First-principles data

[r2SCAN meta-GGA] Cu2BeSiSe4 [I-42m], (102) face: E_surf = 0.4 J m-2
[r2SCAN meta-GGA] titanium oxide (Ti5O2) [C2/c], (100) face: E_surf = 2.1 J m-2
[r2SCAN meta-GGA] Be32TeSe31 [P-43m], (110) surface: E_surf = 0.6 J m-2
[r2SCAN+rVV10] Rb2Pt(CN)4 [P2_1/c], (11-2) face: E_surf = 0.2 J m-2